DFT results

Formula  Space group  System  Method  Remark  Result  measured
GeSiO4  I41md  -2% uniaxial strain along [110]  rigid-ion Morse (force field)  -  E_strained − E_unstrained 3.942 meV/atom; tension-positive uniaxial stress -7.128 GPa  -
Rb2NaTa3O9  P-3m1  -  PBEsol  -  Hill shear modulus 125.8 GPa; E_VRH 312.6 GPa; C11 364.2 GPa; C12 108.8 GPa; C13 134.6 GPa  -
BaTa2O6  P-31m  -  LDA  -  harmonic mean of the directional hole effective masses 1.069 mₑ  -
SrCaGe2Se4  P2/m  -1.2% biaxial strain in the (001) plane  PBEsol  -  ε_s 48.6  -
CaIn2O4 (calcium indium oxide)  P21/m  -  PBEsol+D3(BJ)  -  volume 13.9 Å³/atom  -
zinc blende MgTe  -  biaxial ε_∥ = +0.8%, (001) plane  MACE-MPA-0+D3(BJ) (machine-learned potential)  -  E_strained − E_unstrained 0.415 meV/atom; average of the two in-plane principal stresses (tension taken as positive) 0.246 GPa  -
Hg3Zn4S7 (mercury zinc sulfide)  I-4m2  -  PET-OMAD-S (machine-learned potential)  -  Hill shear modulus 24.65 GPa; E_VRH 66.02 GPa; C11 106.9 GPa; C12 37.72 GPa; C13 59.35 GPa; C33 89.85 GPa  -
MgGa2Se2Te2  C2  +2% biaxial strain in the (100) plane  r2SCAN  -  ε_s 9.6  -
Co6ZnGaSn4 intermetallic  P6/mmm  -  HSE06  doubtful  volume 17.2 Å³/atom  -
LaAlBr6 (lanthanum aluminum bromide)  Fm-3m  -  PBEsol  -  lowest zone-center optical phonon frequency (negative if imaginary) -31.47 cm-1  -
MgTe2 (magnesium telluride)  Pnnm  -  HISS+SOC  without LO-TO splitting  highest phonon wavenumber at q = 0 (without LO–TO splitting) 228 cm-1  -
MgCdZnS3 (magnesium cadmium zinc sulfide)  P1  -  r2SCAN  -  volume 22.4 Å³/atom  -
Al2 Na2 S1 Se3  C2  -  DSH  -  computed E_g (direct) 4.808 eV  -
SrAg2S2  I4/mmm  -  WC  -  volume 20.5 Å³/atom  -
GaAlB2N4  R3m  -  r2SCAN  -  volume 8.4 Å³/atom  -
Cs2LiAlCl6 (cesium lithium aluminum chloride)  Fm-3m  -  PET-OMAD-S (machine-learned potential)  -  ΔH_f -1.87 eV/atom  -
Au3Ag2 intermetallic  C2/m  at a pressure of 2 GPa  MACE-MPA-0 (machine-learned potential)  -  volume 17.7 Å³/atom  -
Cr4Ga intermetallic  I4/m  -  MACE-MPA-0 (machine-learned potential)  without LO-TO splitting  highest phonon wavenumber at q = 0 (without LO–TO splitting) 253 cm-1  -
awaruite (Ni3Fe)  -  +2.4% biaxial (001) strain at constant perpendicular cell length  r2SCAN  -  lowest zone-center optical phonon frequency (negative if imaginary) 188.5 cm-1  -
zinc blende GaN  F-43m  biaxial ε_∥ = -2.4%, (001) plane  HSE06  -  computed E_g (direct) 3.089 eV  unstrained GaN (zincblende, F-43m): band gap 3.3 eV (0 K, direct)
C4 Ge1 Si3 Sn2  R3m  at a pressure of 3 GPa  PET-OMAD-S (machine-learned potential)  -  lowest zone-center optical phonon frequency (negative if imaginary) 64.37 cm-1  -
Ag2NiSn  P4/mmm  on the lattice of Cu2NiSn  PBEsol  -  average distance from each atom to its closest neighbor 2.615 angstrom; average nearest-neighbor distance at the 12-coordinate Ag site 2.658 angstrom  -
Ag2Cu3In intermetallic  P-62m  -  AM05  -  ΔH_f 0.11 eV/atom  -
YScAu2Ge2 (yttrium scandium gold germanide)  P3m1  -  r2SCAN  -  D(E) averaged from about 0.2 eV below to about 0.2 eV above E_F 0.335 states/eV per atom  -